DFT results

formula, space group, case, functional, specific surface energy [J m⁻²]
BaCa2Si3O9, P-1, "(100) surface, ending in O over O and O", r2SCAN, 0.67
monoclinic SbF₅(100) surface, C2/c, "outermost layer F, subsurface F and SbF", r²SCAN+rVV10, 0.14
PdAu2F8, P21/c, "(10-1) surface, ending in F over AuF2 (out of AuF3), F (out of AuF3) and Pd", r2SCAN, 0.34
orthorhombic Ba₃NbP₃O(010) surface, Pnma, "outermost layer Ba, subsurface P", r²SCAN+rVV10, 0.68